monoclinic ZrO2 [P21/c], Cl on O's site, charge 0, spin 1/2, on the O site with 3 Zr at a mean 2.09 Å, about C1 symmetry, nucleus: Zr with 6 O at 2.10 to 2.27 Å and 1 Cl at 2.44 Å, with the most spin
functional: r²SCAN on HSE06 geometries
remark: hardly checked against measurements for such a metal; the orbital term is left out, and may be large; the isotropic part lacks core polarization; in a test radical the isotropic part was over 25% off the all-electron value
axial ⁹¹Zr hyperfine coupling b (A∥ = a + 2b): -8.32 MHz